Computed values

amorphous phase of In-Ga-Zn-O with 10:1:1 cation stoichiometry, In atom (bonded to 5 O; 3.73 Å from the defect) at an O vacancy holding one H (charge -1; as H on metal; the missing O was bonded to 4 In; nearest metals In at 1.7 Å, In at 1.9 Å, In at 2.2 Å, In at 3.1 Å and In at 3.7 Å) by r2SCAN (remark: such values missed their lab check, which had only other elements; a learned potential made the glass; it may ionize in a larger cell; metals trap two of the electrons, and in HSE06 such forms are almost never as stable as charge +1) => quadrupole coupling C_Q of ¹¹⁵In -98 MHz, field-gradient asymmetry η 0.61
gallium monophosphide, gallium vacancy, charge -2, spin 1/2, about C3v symmetry, nucleus: P with 3 Ga at 2.35 to 2.36 Å, with the most spin by DD-PBE0 on HSE06 geometries (remark: the isotropic part lacks core polarization) => isotropic ³¹P hyperfine coupling a 411 MHz, axial ³¹P hyperfine coupling b (A∥ = a + 2b) 191 MHz